DFT results

compound; case; method; remark; result
amorphous Al2O3–Pt3Mo interface; -; r2SCAN with HSE06 band edges; "a learned potential made the glass; doubtful"; Schottky barrier Φp 3.399 eV
C replacing N at the interface between AlN and the GaN(0001) substrate; 2.85×10¹⁴ cm⁻²; r2SCAN; -; "ΔE (substituting for N in bulk GaN, relative to the main interface site) 0.03 eV; E(N site, 6th atomic layer of GaN) − E(main interface site) 0.01 eV; energy to move the impurity from the main interface site to the N site in the fourth atomic layer of GaN 0.00 eV; E(N site, 2nd GaN atomic layer) − E(main interface site) 0.00 eV; impurity energy on the N sublattice in the first atomic plane of AlN, referenced to the principal interfacial site 0.89 eV; ΔE (substituting for N in bulk AlN, relative to the main interface site) 1.19 eV"
La/GaSb(110) Schottky junction; -; r2SCAN with HSE06 band edges; "this method failed a lab check: a barrier's change between two contacts on one III–V crystal; this method failed a lab check: a barrier's change between two nitrides or other such compounds on Si or Ge"; "Schottky barrier Φn 0.06 eV; Schottky barrier Φp 0.48 eV"
Cu3NbS4(110) (P-43m) deposited on GaAs(110) (F-43m); -; r2SCAN+rVV10 with HSE06 band edges; -; "valence-band offset (Cu3NbS4 minus GaAs) -0.78 eV; conduction-band offset (Cu3NbS4 minus GaAs) 0.49 eV"
film of Ta2AlC(0001) (P63/mmc) on YbHg(111) (Pm-3m); -; r2SCAN+rVV10; -; "work per unit area to separate the interface into two free surfaces 2.82 J/m²; closest atomic contact across the interface 2.93 Å; work function difference (Ta2AlC minus YbHg) 1.61 eV"
Fm-3m BaS(100) on P4mm BaTiO3(100); -; r2SCAN+rVV10 with HSE06 band edges; -; "valence-band offset (BaS minus BaTiO3) 1.49 eV; conduction-band offset (BaS minus BaTiO3) 1.27 eV"
V/AlGaN2(000-1) Schottky junction; -; r2SCAN; -; γ_int -0.42 J/m²
MoSi2(101) covered by Sn(100); -; r2SCAN+rVV10; -; "reversible work per unit area to separate the interface into two free surfaces 1.76 J/m²; min(W_sep, 2γ_metal) 1.19 J/m²; angle of contact 0 degrees; interfacial distance 2.25 Å"
amorphous ZrO2–crystalline Os3V interface, with 7 O/nm² at the interface; -; r2SCAN with HSE06 band edges; "a learned potential made the glass; doubtful"; Schottky barrier Φp 2.974 eV
RuAl(110) on Mg-ended KMgF3(001) (cubic perovskite structure); -; r2SCAN+rVV10 with HSE06 band edges; -; Schottky barrier Φn 4.55 eV
ScNbO4(010) (P2/c) deposited on CuInSe2(101) (I-42d); -; r2SCAN+rVV10 with HSE06 band edges; -; "valence-band offset (ScNbO4 minus CuInSe2) -2.64 eV; conduction-band offset (ScNbO4 minus CuInSe2) 1.75 eV"
CoGe2(110) (Cmce)/Mg2SiO4(101) (Pnma); -; r2SCAN+rVV10 with HSE06 band edges; this method failed a lab check: a barrier's change between two metals on one substrate; "Schottky barrier Φn 3.50 eV; Schottky barrier Φp 3.28 eV"
amorphous ZrO2–crystalline CrMo interface, with 2 O/nm² at the interface; -; r2SCAN; "a learned potential made the glass; this method failed its lab check"; WF_eff 4.001 eV
P-4m2 AlInP2(112) [zincblende (110)] on P-43m Cu3VSe4(110); -; r2SCAN+rVV10 with HSE06 band edges; -; "valence-band offset (AlInP2 minus Cu3VSe4) -0.18 eV; conduction-band offset (AlInP2 minus Cu3VSe4) 0.31 eV"
TaIr3(100) (Pm-3m)/TmOI(001) (P4/nmm); -; r2SCAN+rVV10 with HSE06 band edges; "this method failed a lab check: a barrier's change between two metals on one substrate; 4f levels left out"; "Schottky barrier Φn 1.34 eV; Schottky barrier Φp 2.68 eV"
BiInO3(010) (Pna21) deposited on HfO2(110) (Fm-3m); -; r2SCAN+rVV10 with HSE06 band edges; -; valence-band offset (BiInO3 minus HfO2) 0.36 eV